Calculated properties

fluorite-type platinum dialuminide [Fm-3m, #225], (111) slab, 13.6 Å thick film by PBE -> density of states within about 0.2 eV of the Fermi energy 0.458 states/eV per atom
AgO4I [I41/a, #88], (001) slab, 11.7 Å thick film by PBE (remark: doubtful) -> density of states within about 0.2 eV of the Fermi energy 0.090 states/eV per atom
TaSiC2 [P3m1, #156], neutral Vac_Si (site 3 of 3), 36-atom cell, chemical potentials of the pure elements by MACE-MPA-0 (machine-learned potential) -> ΔE_f 3.82 eV
GaAl5Sb6 [Pm], neutral Sb vacancy (site 3 of 6), 24-atom cell, from the pure elements by PBEsol (remark: doubtful) -> ΔE_f 3.25 eV
Bi3Sb3Se5S4, 2D sheet by PBE -> E_vac − E_CBM 5.06 eV
InAs (indium arsenide), (001) slab, around 14 Å in thickness by PBE -> unit cell dimension a 4.058 angstrom, average nearest-neighbor distance 2.836 angstrom, vertical distance between the top and bottom atoms 11.70 angstrom
ordered AlP0.8As0.2 [R3m, #160] by SevenNet-l3i5 (machine-learned potential) -> lowest ω_opt(Γ) (< 0 if imaginary) 61.38 cm-1
antifluorite lithium sulfide [Fm-3m, #225], neutral Vac_Li, 48-atom supercell, S-rich conditions by r2SCAN -> ΔE_f 1.40 eV
GeSb2Se4 [R-3m, #166], (11-20) slab, 9.7 Å thick film by PBEsol -> average nearest-neighbor distance 2.543 angstrom, film thickness (nucleus to nucleus) 8.351 angstrom, shortest interatomic distance 2.339 angstrom
CuAl, (110) slab, ~10 Å thick, outermost Al replaced by Sn by PBE+D3 -> density of states within about 0.2 eV of the Fermi energy 0.293 states/eV per atom
Mg5ZnO6 [C2/m, #12], (100) slab, 19.0 Å thick film by r2SCAN -> surface energy per unit area 1.08 J/m^2
TaNbAsP [Imm2, #44], (100) slab, 6.7 Å thick film by r2SCAN -> density of states within about 0.2 eV of the Fermi energy 0.566 states/eV per atom
211 MAX phase vanadium aluminum carbide, (11-20) slab, 5.8 Å thick film by SCAN -> density of states within about 0.2 eV of the Fermi energy 0.492 states/eV per atom
TaSiAs [P4/nmm, #129], (100) slab, 5.3 Å thick film by PBE -> average nearest-neighbor distance 2.604 angstrom, film thickness (nucleus to nucleus) 3.528 angstrom, shortest interatomic distance 2.492 angstrom
Ti2NbVO8 [C222, #21] by PBEsol -> crystal density 4.376 g cm⁻³, average nearest-neighbor distance 1.943 angstrom, unit cell dimension a 5.404 angstrom, b-axis lattice constant 9.549 angstrom, unit-cell parameter c 5.406 angstrom, average distance between V and its 6 nearest neighbours 1.959 angstrom
Y2O2Te (yttrium oxytelluride) [I4/mmm, #139] by HSE06@PBE -> calculated maximum bandgap in the neighbourhood of the Fermi energy 1.722 eV, calculated energy gap between occupied and unoccupied states 1.722 eV
alpha-GeTe [R3m] by HSE06@PBE -> calculated smallest valence-to-conduction band gap at the same k-point 1.036 eV
TiNb2TaO8 [Pm, #6] by MACE-MPA-0 (machine-learned potential) -> average volume per atom 11.9 Å3/atom
CaPd2Ge2 [I4/mmm, #139] by r2SCAN -> average volume per atom 18.8 Å3/atom
anti-CdCl2-type Cs2O [R-3m] by PBEsol+D3(BJ) (remark: doubtful: it includes the strain energy of another functional's geometry) -> heat of formation -1.18 eV per atom; vs lab value: formation enthalpy -346 kJ/mol (hexagonal, 298 K)
GeSi4C [P3m1, #156], Sb_Ge, 1/4 substitution by PBEsol -> density of states within about 0.4 eV of the Fermi energy 0.146 states/eV per atom
ordered GaSe0.5S0.5 [P-3m1, #164], 2D sheet, 1-layer-thick film by HSE06@PBE -> calculated bandgap energy 3.14 eV
Ca2PbO4 [Pbam], (010) surface, 14.6 Å film by r2SCAN -> surface energy per unit area 1.23 J/m^2
C16 Zr2Rh, (101) slab, 8.4 Å thick film by PBEsol -> work function Φ 3.80 eV